Computed values

compound; case; theory; remark; ZPE correction to the reaction energy (separated reactants → separated products) [eV]
(110)-oriented silicon in which every top surface atom carries one F atom; "etch step (*Si)SiF3 + HF(g) → *SiH + SiF4(g) (HF breaking the last Si-Si back bond; once the site has reacted with 2 F2), computational cell spanning 1.25 nm² in the surface plane"; r2SCAN+rVV10; may include the relief of strain in an etched pit; 0.01